Calculated properties

r²SCAN run on monoclinic BaMg9In3 (space group C2/m, monoclinic) finished: colour CIELAB (L*) = 90, colour CIELAB (a*) = 0.00, colour CIELAB (b*) = 0.00, colour CIELAB (C*) = 0.00
r²SCAN run on tetragonal Sc3RuCu2 (space group P4/mmm, tetragonal) finished: interband ε2 (3 eV) = 8.1, interband ε2 (5 eV) = 9.2
r²SCAN run on Zr3NbRu4 (space group Pmmm) finished: formation energy = -0.59 eV per atom
r2SCAN+U run on Li2CaPuCl8 (space group P-1) finished: site moments (Pu) = 3.86 μB
r²SCAN run on triclinic Na3MnTi2Se6 (space group P-1, triclinic) finished: mean Bader charge (Na) = 0.85 e, mean Bader charge (Mn) = 1.20 e, mean Bader charge (Ti) = 1.71 e, mean Bader charge (Se) = -1.20 e
r²SCAN run on tetragonal La3Pd2Si2N3 (space group I4/mmm, tetragonal) finished: volume = 17.2 Å³ per atom
r²SCAN run on monoclinic Cu7Au3Al4 (space group C2/m, monoclinic) finished: colour CIELAB (L*) = 77, colour CIELAB (a*) = 6, colour CIELAB (b*) = -1, colour CIELAB (C*) = 6
r²SCAN run on Sc4InGa3 (space group Pmm2) finished: states at the Fermi level per eV per atom of its element (Sc 3d) = 1.08, states at the Fermi level per eV per atom of its element (In 5s) = 0.016, states at the Fermi level per eV per atom of its element (In 5p) = 0.33, states at the Fermi level per eV per atom of its element (Ga 4s) = 0.012, states at the Fermi level per eV per atom of its element (Ga 4p) = 0.29
r2SCAN shifted to the HSE06 gap run on trigonal Pt2HfO6 (space group P-31m, trigonal) finished: refractive index at 589 nm (across c) = 2.66, refractive index at 589 nm (along c) = 2.47
r2SCAN with spin–orbit coupling run on trigonal RbBiSnBr6 (space group P312, trigonal) finished: valence spin splitting = 27 meV, conduction spin splitting = 24 meV, conduction spin splitting coefficient α = 0.33 eV Å
r2SCAN+rVV10 run on tetragonal BaZnSe2 (space group P4_2/m, tetragonal) finished: nearest neighbours (Zn–Se) = 2.49 Å, nearest neighbours (Ba–Se) = 3.22 Å
r²SCAN run on cubic Ba2TmSbO6 (space group Fm-3m, cubic) finished: electrons per atom (filled shells, Ba 5p) = 5.9, band centre from the valence band top (filled shells, Ba 5p) = -10.53 eV, electrons per atom (filled shells, Tm 5d) = 1.4, band centre from the valence band top (filled shells, Tm 5d) = -2.53 eV, electrons per atom (filled shells, Sb 5s) = 0.7, band centre from the valence band top (filled shells, Sb 5s) = -7.32 eV
r2SCAN+rVV10 run on rhombohedral TlLa7Cl12 (space group R-3, rhombohedral) finished: field gradient Vzz (Tl) = 13.3 ×10²¹ V/m², field gradient's asymmetry (Tl) = 0.00
r2SCAN+rVV10 run on monoclinic C2H13B11KNO (space group C2/m, monoclinic) finished: mean Bader basin volume (K) = 21.0 Å³, mean Bader basin volume (B) = 6.2 Å³, mean Bader basin volume (C) = 7.9 Å³, mean Bader basin volume (O) = 17.2 Å³, mean Bader basin volume (N) = 14.5 Å³, mean Bader basin volume (H) = 10.2 Å³
r2SCAN+rVV10 shifted to the HSE06 gap run on triclinic Li2PbPuCl8 (space group P-1, triclinic) finished: calculated onset above band gap = 0.43 eV, onset of direct absorption at 10 per μm = 4.92 eV, direct absorption at 589 nm = 0.84 per μm, efficiency of an ideal solar cell 0.5 μm thick by direct absorption = 15.6 %
r²SCAN run on trigonal BaMg2CoH8 (space group P-3m1, trigonal) finished: calculated band gap = 0.00 eV